DFT results

With PET-MAD-S 1.6 (machine-learned potential), we obtain for CuBaAs in Cmcm, No. 63 an average volume per atom of 29.2 Å^3/atom.

Calculations on Pd3Pt3Cu4 in P2/c (2 + 2 superlattice) with HSE06 yield an average volume per atom of 13.9 Å^3/atom.

With HSEsol, we obtain for Zr2Ti2Ag in Cmme (2 + 2 superlattice) an average volume per atom of 19.1 Å^3/atom.

With SevenNet-l3i5 (machine-learned potential), we obtain for TiHfTe3 in P2_1/m, No. 11 an average volume per atom of 26.7 Å^3/atom.

Calculations on TiVB2 in P21/c (2 + 2 superlattice) with PBEsol yield an average volume per atom of 9.6 Å^3/atom.

Calculations on InZrHfN in P2/m, No. 10 (1 + 1 superlattice) with r²SCAN yield an average volume per atom of 17.1 Å^3/atom.

With SCAN, we obtain for AlNbZr in P4/nmm, No. 129 an average volume per atom of 19.3 Å^3/atom.

With PET-MAD-S 1.6 (machine-learned potential), we obtain for Rh3Pt in I4/mmm an average volume per atom of 14.1 Å^3/atom.

Calculations on PbAlAg2La in P4/mmm, No. 123 (2 + 2 superlattice) with r²SCAN yield an average volume per atom of 24.0 Å^3/atom.

Calculations on ZnSiP2 in R3m with r²SCAN yield an average volume per atom of 19.1 Å^3/atom.

Calculations on IrSiP in Pmn2_1, No. 31 with PBEsol yield an average volume per atom of 15.0 Å^3/atom.

Calculations on GaAuCu2Se4 in I-42m, No. 121 with MACE-MPA-0 (machine-learned potential) yield an average volume per atom of 23.2 Å^3/atom.